DFT results

Task: estimate the DFT (LDA) result for tetragonal dimanganese phosphide (Mn2P) (P4/nmm, no. 129) (on the lattice of Mn2As).
Answer: density of states within about 0.2 eV of the Fermi level 1.014 states/eV per atom, spin polarisation near the Fermi level -25.22 % and largest spin moment on one atom 3.441 μB
In the lab, unstrained Mn2P (hexagonal, P-62m) shows an ordered moment of 0.02 μB (for Mn, 4.2 K, Mn I site).

Q: What does evGW0@r2SCAN give for monoclinic AlInV2O8 (C2/m, no. 12)?
A: The calculated band gap is 5.9 eV.

Task: estimate the Stillinger-Weber (force field) result for trigonal CdZn3S3Te (P3m1, no. 156) (+1.5% uniaxial strain along [1-100]).
Answer: energy relative to the unstrained cell 1.915 meV/atom and uniaxial stress, positive in tension 1.757 GPa

Q: What does HSE06+D3(BJ) give for rhombohedral Y3Ge2 (R-3m, no. 166)?
A: The density of states within about 0.2 eV of the Fermi level is 0.912 states/eV per atom, the elastic constant C11 is 81.04 GPa, the elastic constant C12 is 26.94 GPa, the elastic constant C13 is 24.17 GPa, the elastic constant C33 is 26.94 GPa and the elastic constant C44 is -2.42 GPa.